Relaxed structures from a DFT study of amorphous Ru35Mo65; melt-quenched

They can include metastable forms, forms that only their symmetry keeps from distorting, and reference structures, such as a clean host or a free molecule. Many lattices were held, and may come from another functional. Learned potentials proposed many of the starting structures, and made any amorphous part.

A cell of the glass (91 Mo and 49 Ru atoms), relaxed in PBEsol with its volume free:
140
Lattice="12.7944 0 0 0 12.7944 0 0 0 12.7944" pbc="T T T"
Mo 6.433 11.969 0.086
Ru 11.317 6.28 0.178
Ru 8.986 7.957 0.207
Mo 11.338 11.321 0.249
Ru 9.002 2.848 0.315
Mo 1.728 9.763 0.446
Mo 11.607 8.672 0.49
Mo 2.906 7.326 0.693
Ru 0.667 4.959 0.932
Mo 4.942 5.387 0.947
Mo 9.297 5.238 0.991
Mo 11.498 3.239 1.22
Mo 9.139 10.494 1.165
Mo 12.735 1.031 1.319
Ru 4.384 0.698 1.424
Mo 6.746 1.844 1.407
Mo 6.976 9.246 1.517
Mo 9.481 0.72 1.609
Mo 2.254 2.822 1.564
Mo 4.458 10.738 1.694
Ru 7.323 6.531 1.815
Mo 2.052 12.233 1.916
Mo 4.859 7.828 2.158
Ru 0.033 9.63 2.341
Ru 2.765 5.356 2.383
Mo 0.724 7.156 2.385
Ru 4.65 3.284 2.454
Mo 6.868 11.984 2.532
Mo 9.788 7.931 2.644
Mo 7.245 4.107 2.661
Mo 11.704 11.778 2.694
Mo 11.531 5.526 2.783
Ru 9.601 3.435 2.933
Mo 2.692 9.308 2.885
Mo 0.446 3.399 3.266
Ru 11.032 1.472 3.668
Ru 8.065 1.563 3.725
Mo 5.233 5.737 3.683
Mo 9.429 12.045 3.712
Mo 0.694 0.843 3.789
Ru 5.581 1.184 3.752
Mo 3.084 1.747 3.787
Ru 8.319 9.841 3.774
Mo 4.011 11.898 3.925
Mo 9.151 5.718 3.985
Mo 6.987 7.69 4.012
Mo 5.441 9.799 4.08
Mo 1.106 11.036 4.233
Ru 10.996 9.576 4.253
Ru 3.174 7.219 4.411
Ru 3.157 4.276 4.651
Mo 11.509 6.912 4.837
Ru 0.797 8.523 4.763
Mo 5.656 3.501 4.946
Mo 11.354 3.772 4.944
Mo 1.022 5.783 4.919
Mo 6.943 12.01 5.084
Mo 3.131 9.804 5.54
Mo 1.403 2.87 5.64
Mo 8.383 3.508 5.634
Mo 11.781 11.911 5.625
Mo 7.266 5.771 5.717
Mo 9.133 7.965 5.714
Mo 9.344 1.004 5.853
Mo 1.807 0.025 5.985
Mo 4.22 0.797 6.002
Ru 7.098 9.568 6.134
Mo 9.544 10.884 6.08
Ru 12.005 1.519 6.26
Mo 6.577 1.625 6.361
Mo 4.511 5.669 6.419
Ru 4.963 8.176 6.352
Ru 10.248 5.435 6.606
Mo 11.705 8.782 6.635
Ru 4.952 11.267 6.721
Ru 2.205 7.513 6.837
Mo 1.111 10.369 7.009
Ru 12.504 3.964 7.251
Mo 2.14 4.987 7.303
Mo 3.959 2.871 7.453
Ru 10.09 2.866 7.555
Ru 6.204 4.138 7.631
Ru 12.616 6.508 7.612
Mo 7.595 12.143 7.57
Ru 1.466 1.889 7.902
Mo 6.975 7.221 7.853
Ru 10.32 0.175 8.017
Mo 8.972 9.328 7.968
Mo 0.038 12.557 8.063
Ru 3.449 9.554 8.185
Mo 8.41 5.009 8.301
Mo 3.034 12.394 8.329
Mo 7.86 1.999 8.48
Mo 10.109 7.195 8.487
Ru 5.254 0.749 8.624
Mo 4.102 7.068 8.627
Mo 6.374 10.051 8.58
Mo 11.551 10.179 8.628
Ru 0.911 8.641 8.797
Mo 11.115 4.777 9.237
Mo 3.993 4.59 9.344
Ru 11.869 2.111 9.415
Mo 1.195 3.781 9.533
Ru 1.766 6.357 9.685
Mo 9.042 11.111 9.661
Mo 1.639 11.013 9.826
Ru 5.924 2.942 10.016
Ru 6.426 5.633 9.979
Mo 3.257 2.197 10.067
Mo 7.944 8.01 10.123
Mo 11.966 7.341 10.22
Ru 5.414 8.449 10.172
Mo 4.625 11.02 10.178
Mo 6.932 12.402 10.188
Mo 1.057 0.769 10.324
Mo 9.475 1.342 10.264
Mo 11.517 11.995 10.362
Ru 8.425 3.741 10.472
Mo 2.77 8.713 10.742
Mo 9.371 6.099 11.007
Mo 10.118 9.213 10.961
Mo 0.036 9.667 11.199
Ru 0.071 5.154 11.261
Ru 4.89 0.72 11.378
Mo 4.223 6.342 11.359
Ru 10.767 3.671 11.462
Ru 7.257 1.634 11.742
Ru 7.407 9.945 11.712
Mo 0.48 2.765 11.92
Mo 2.617 4.502 11.965
Ru 8.999 12.216 11.986
Mo 11.202 1.105 12.073
Ru 0.975 7.301 12.153
Mo 3.367 11.607 12.197
Mo 6.946 4.561 12.345
Ru 6.527 7.272 12.278
Ru 0.797 12.026 12.278
Ru 2.479 1.297 12.498
Mo 4.754 9.249 12.484
Mo 4.687 3.039 12.569

A cell of the glass (91 Mo and 49 Ru atoms), relaxed in PBEsol with its volume free:
140
Lattice="12.7891 0 0 0 12.7891 0 0 0 12.7891" pbc="T T T"
Mo 8.637 6.819 0.081
Ru 6.188 2.467 0.166
Ru 7.627 9.639 0.197
Mo 5.03 10.115 0.247
Mo 1.283 7.401 0.284
Ru 10.231 4.998 0.564
Mo 1.655 10.012 0.59
Ru 4.168 6.817 0.877
Mo 2.494 2.249 1.001
Ru 12.404 11.526 0.999
Mo 2.172 12.561 1.093
Mo 4.579 3.837 1.21
Mo 9.528 11.46 1.212
Mo 6.794 12.132 1.336
Mo 9.622 2.622 1.379
Mo 12.492 3.097 1.418
Ru 2.173 4.824 1.519
Mo 11.41 7.097 1.45
Mo 7.657 4.506 1.736
Ru 11.064 0.703 1.86
Mo 7.014 7.442 1.944
Mo 9.501 9.02 1.863
Mo 3.219 8.72 1.973
Ru 7.337 1.724 2.339
Mo 0.024 9.036 2.345
Mo 4.738 1.36 2.361
Mo 4.08 11.499 2.376
Ru 6.124 9.852 2.608
Ru 5.439 5.6 2.791
Mo 0.727 6.229 2.81
Mo 11.338 4.679 2.981
Mo 9.354 6.389 3.011
Mo 0.32 0.598 3.187
Mo 11.259 11.108 3.293
Mo 1.481 10.991 3.43
Mo 1.099 3.274 3.548
Mo 9.094 0.5 3.581
Ru 2.69 0.936 3.626
Mo 3.15 6.528 3.575
Mo 8.402 10.917 3.616
Ru 6.038 3.418 3.794
Mo 8.739 3.475 3.817
Mo 3.503 3.699 3.837
Mo 6.228 12.49 3.915
Mo 11.222 2.326 3.981
Mo 5.483 7.717 4.078
Mo 10.876 8.576 4.057
Ru 3.702 9.529 4.207
Ru 1.447 8.299 4.29
Mo 7.991 8.564 4.379
Mo 7.4 5.695 4.588
Ru 11.976 6.576 4.762
Ru 3.804 11.947 5.08
Ru 7.293 1.654 5.228
Mo 11.236 12.785 5.187
Ru 4.673 1.733 5.325
Mo 5.902 10.22 5.253
Ru 12.581 10.203 5.381
Ru 10.088 4.829 5.457
Ru 4.678 5.558 5.549
Ru 12.491 3.842 5.644
Mo 1.75 5.452 5.559
Ru 9.848 10.222 5.727
Mo 1.94 2.268 5.851
Mo 1.113 12.469 5.866
Ru 9.661 2.278 6.006
Mo 9.537 7.206 5.973
Mo 8.547 12.287 6.116
Mo 2.334 10.18 6.348
Mo 6.673 3.801 6.379
Mo 3.974 8.023 6.362
Ru 5.967 12.626 6.535
Mo 6.661 7.264 6.604
Ru 1.082 7.818 6.674
Mo 3.701 3.629 6.916
Mo 12.461 1.731 7.018
Ru 12.013 5.844 7.106
Mo 11.402 8.581 7.138
Ru 7.276 10.121 7.172
Mo 3.406 0.266 7.334
Ru 11.628 11.574 7.338
Mo 8.453 5.36 7.494
Ru 4.56 10.502 7.548
Ru 2.818 6.059 7.811
Mo 7.751 1.604 7.896
Mo 10.201 0.813 7.953
Mo 10.574 3.69 8.008
Mo 0.952 4.18 8.144
Mo 5.492 5.228 8.207
Mo 8.653 8.349 8.205
Ru 5.134 2.04 8.311
Mo 0.493 9.95 8.281
Mo 9.463 10.854 8.446
Ru 5.614 8.26 8.593
Ru 0.817 12.702 8.591
Ru 2.24 2.054 8.708
Mo 2.88 8.456 8.786
Mo 6.482 12.044 8.841
Mo 10.343 6.635 8.869
Ru 0.192 7.237 8.996
Ru 7.683 3.707 9.219
Mo 2.559 11.129 9.23
Ru 3.403 4.155 9.553
Mo 12.417 1.899 9.777
Mo 7.363 6.522 9.817
Mo 11.213 9.32 9.783
Ru 11.271 12.144 9.846
Mo 12.03 4.738 9.949
Mo 4.383 0.117 9.987
Mo 7.379 9.835 10.046
Ru 8.62 12.704 10.033
Mo 9.655 2.228 10.118
Mo 4.509 6.583 10.097
Ru 4.833 10.141 10.187
Mo 1.697 6.158 10.479
Mo 6.613 1.594 10.622
Mo 9.517 5.145 10.631
Ru 5.734 4.118 10.71
Mo 1 8.963 10.837
Ru 9.183 8.199 10.957
Mo 2.122 0.687 11.071
Mo 1.274 3.354 11.249
Mo 0.252 11.415 11.276
Mo 11.65 7.05 11.42
Ru 3.939 2.512 11.544
Mo 9.541 10.736 11.492
Mo 3.416 8.322 11.62
Ru 6.601 11.803 11.555
Mo 6.213 8.028 11.697
Ru 2.994 11.1 11.684
Ru 11.169 3.072 11.946
Mo 10.666 0.452 12.041
Ru 8.286 3.545 12.066
Mo 3.266 5.114 12.051
Ru 8.284 0.844 12.574
Mo 6.279 5.588 12.569
Mo 11.535 9.349 12.645
Mo 4.591 0.27 12.708
Mo 0.241 1.146 12.714
Mo 0.042 5.171 12.743

A cell of the glass (91 Mo and 49 Ru atoms), relaxed in PBEsol with its volume free:
140
Lattice="12.7826 0 0 0 12.7826 0 0 0 12.7826" pbc="T T T"
Mo 7.743 2.131 0.041
Mo 10.075 11.043 0.111
Ru 5.089 8.542 0.263
Mo 5.182 0.792 0.385
Ru 10.245 3.195 0.375
Ru 7.592 12.471 0.415
Mo 7.909 4.775 0.537
Mo 7.503 7.44 0.532
Ru 12.662 2.346 0.817
Mo 7.545 9.907 0.844
Mo 0.818 11.22 0.767
Ru 2.824 2.491 1.099
Mo 5.446 3.256 1.076
Ru 11.998 7.095 1.212
Mo 9.855 8.519 1.183
Mo 9.826 0.962 1.263
Ru 3.365 6.994 1.265
Mo 1.086 4.715 1.411
Ru 3.258 11.946 1.393
Mo 1.159 8.88 1.865
Mo 11.125 4.864 1.995
Ru 5.83 11.6 2.18
Mo 3.766 9.615 2.252
Mo 11.802 12.489 2.269
Ru 1.351 0.748 2.38
Mo 11.508 9.934 2.428
Mo 8.628 3.425 2.533
Mo 6.192 5.837 2.469
Mo 3.751 4.662 2.583
Ru 8.952 6.307 2.619
Ru 6.117 8.763 2.586
Mo 9.023 11.411 2.642
Mo 4.239 1.255 2.847
Mo 7.365 0.842 2.854
Mo 11.67 2.483 3.128
Mo 1.437 6.646 3.099
Mo 1.674 2.953 3.459
Mo 8.904 8.968 3.53
Mo 1.377 11.189 3.453
Ru 6.093 3.111 3.551
Ru 4.251 7.214 3.658
Mo 11.286 7.275 3.687
Ru 10.005 0.742 3.964
Ru 3.962 11.592 3.994
Ru 12.777 4.635 4.196
Mo 6.913 10.69 4.263
Ru 7.656 5.026 4.446
Mo 10.261 4.756 4.541
Mo 2.358 8.543 4.526
Ru 12.766 9.228 4.493
Ru 6.826 7.597 4.589
Mo 12.662 0.641 4.833
Ru 3.872 3.024 4.83
Ru 5.132 5.167 4.826
Ru 10.722 11.061 4.792
Mo 2.524 0.607 4.88
Mo 8.385 2.39 4.873
Mo 5.752 0.704 4.951
Ru 4.78 9.452 5.004
Mo 2.495 5.348 5.061
Ru 9.2 7.02 5.309
Mo 0.227 6.889 5.678
Mo 8.39 12.356 5.653
Ru 11.068 2.643 5.774
Ru 2.311 10.736 5.879
Mo 8.788 9.465 6.108
Mo 1.469 2.92 6.302
Mo 6.319 3.199 6.358
Mo 4.032 7.121 6.357
Ru 11.255 8.67 6.415
Mo 12.737 11.058 6.484
Ru 10.792 0.28 6.556
Mo 6.62 6.041 6.669
Mo 8.763 4.465 6.767
Mo 12.357 4.495 6.772
Ru 4.174 12.105 6.77
Ru 6.383 8.587 6.914
Mo 6.425 11.09 6.872
Mo 3.821 1.91 6.965
Ru 1.595 0.369 7.225
Mo 1.562 8.504 7.192
Ru 8.716 1.79 7.274
Mo 10.641 6.124 7.276
Mo 4.299 4.758 7.492
Ru 1.765 5.51 7.537
Mo 4.064 9.504 7.597
Mo 10.211 10.923 7.685
Mo 6.276 0.818 7.778
Ru 12.577 2.098 8.143
Mo 8.383 7.136 8.079
Mo 10.23 3.405 8.575
Mo 12.639 7.043 8.562
Ru 12.506 9.719 8.739
Mo 2.289 11.059 8.693
Ru 3.226 7.191 8.85
Ru 12.418 12.302 8.769
Mo 7.162 4.658 8.897
Mo 7.943 9.657 8.882
Mo 8.259 12.289 8.903
Ru 2.424 3.297 8.973
Mo 5.695 7.368 9.036
Mo 10.33 8.471 8.97
Mo 3.767 0.54 9.122
Ru 10.439 0.872 9.144
Mo 5.291 2.782 9.075
Mo 12.338 4.518 9.447
Mo 5.577 11.203 9.395
Mo 7.922 2.1 9.736
Mo 1.353 0.971 9.903
Mo 9.963 5.986 9.95
Mo 4.433 4.999 10.146
Mo 1.659 5.645 10.324
Mo 1.441 8.497 10.265
Mo 3.928 9.5 10.286
Mo 10.46 10.954 10.349
Ru 6.115 0.61 10.809
Mo 11.763 2.354 10.855
Mo 7.458 6.167 10.931
Ru 6.531 8.684 10.948
Mo 0.678 11.056 10.863
Mo 9.226 3.877 11.001
Ru 11.899 7.248 11.034
Mo 7.864 11.007 11.155
Mo 3.795 2.246 11.301
Ru 9.206 8.592 11.333
Mo 3.316 12.081 11.312
Ru 9.283 0.574 11.383
Ru 6.309 3.621 11.384
Ru 3.725 7.183 11.387
Mo 1.41 3.369 11.582
Mo 11.772 0.139 11.929
Mo 12.097 4.889 12.11
Mo 12.106 9.347 12.234
Mo 5.362 10.941 12.429
Mo 1.521 0.758 12.5
Mo 3.256 4.739 12.543
Mo 2.579 9.564 12.542
Ru 9.87 6.216 12.613
Mo 1.315 6.951 12.64
Ru 5.515 5.816 12.74
